PdCoO2 delafossite
functional: DFT (r2SCAN)
magnetic moment: 0.00 μB/atom